Simulation summary

ordered Mg₀.₅Zn₀.₅S (space group P4̄m2) by DFT-r2SCAN => maximum Pockels coefficient r_max 0.95 pm/V, largest EO figure of merit n³r 9.23 pm/V, largest n³r divided by the dielectric constant along the field 1.28 pm/V
Tl₃AsS₃ (space group R3m) by r²SCAN and r²SCAN+rVV10 => maximum Pockels coefficient r_max 4.61 pm/V, largest EO figure of merit n³r 120 pm/V, largest n³r divided by the dielectric constant along the field 5.31 pm/V
ordered ZnSe₀.₂S₀.₈ (space group I4̄m2) by DFT-r2SCAN => maximum Pockels coefficient r_max 2.20 pm/V, largest EO figure of merit n³r 29.3 pm/V, largest n³r divided by the dielectric constant along the field 3.36 pm/V
cristobalite-type PON (space group I2₁2₁2₁) by DFT-r2SCAN => maximum Pockels coefficient r_max 1.72 pm/V, largest EO figure of merit n³r 8.91 pm/V, largest n³r divided by the dielectric constant along the field 1.49 pm/V
NaGaSiO₄ (space group P6₃) by DFT-r2SCAN => maximum Pockels coefficient r_max 0.79 pm/V, largest EO figure of merit n³r 3.17 pm/V, largest n³r divided by the dielectric constant along the field 0.47 pm/V
SrAl₂Sb₂O₇ (space group R32) by DFT-r2SCAN => maximum Pockels coefficient r_max 1.03 pm/V, largest EO figure of merit n³r 6.40 pm/V, largest n³r divided by the dielectric constant along the field 0.73 pm/V
GaAlTeO₆ (space group P4₂nm) by DFT-r2SCAN => maximum Pockels coefficient r_max 0.21 pm/V, largest EO figure of merit n³r 1.67 pm/V, largest n³r divided by the dielectric constant along the field 0.18 pm/V
InPSeS₃ (space group P1) by r²SCAN and r²SCAN+rVV10 => maximum Pockels coefficient r_max 8.79 pm/V, largest EO figure of merit n³r 124 pm/V, largest n³r divided by the dielectric constant along the field 13.9 pm/V
CaLaMgNbO₆ (space group Cm) by DFT-r2SCAN => maximum Pockels coefficient r_max 10.5 pm/V, largest EO figure of merit n³r 93.9 pm/V, largest n³r divided by the dielectric constant along the field 2.08 pm/V
Ba₄OBr₆ (space group P6₃mc) by r²SCAN and r²SCAN+rVV10 => maximum Pockels coefficient r_max 0.65 pm/V, largest EO figure of merit n³r 3.93 pm/V, largest n³r divided by the dielectric constant along the field 0.49 pm/V
LN-type ZnSnO₃ by DFT-r2SCAN => maximum Pockels coefficient r_max 2.22 pm/V, largest EO figure of merit n³r 20.3 pm/V, largest n³r divided by the dielectric constant along the field 1.05 pm/V
ZnBeS₂ (space group P4̄m2) by DFT-r2SCAN => maximum Pockels coefficient r_max 0.83 pm/V, largest EO figure of merit n³r 9.95 pm/V, largest n³r divided by the dielectric constant along the field 1.23 pm/V
Ca₃La₃(BO₃)₅ (space group P6₃mc) by DFT-r2SCAN => maximum Pockels coefficient r_max 0.35 pm/V, largest EO figure of merit n³r 2.26 pm/V, largest n³r divided by the dielectric constant along the field 0.17 pm/V
La₃(TeO₆)(BO₃) (space group P6₃) by DFT-r2SCAN => maximum Pockels coefficient r_max 0.76 pm/V, largest EO figure of merit n³r 5.58 pm/V, largest n³r divided by the dielectric constant along the field 0.41 pm/V
TlZnAsO₄ (space group P2₁) by DFT-r2SCAN => maximum Pockels coefficient r_max 2.59 pm/V, largest EO figure of merit n³r 17.3 pm/V, largest n³r divided by the dielectric constant along the field 1.23 pm/V
BaAgP₃O₉ (space group P2₁2₁2₁) by DFT-r2SCAN => maximum Pockels coefficient r_max 0.11 pm/V, largest EO figure of merit n³r 0.50 pm/V, largest n³r divided by the dielectric constant along the field 0.07 pm/V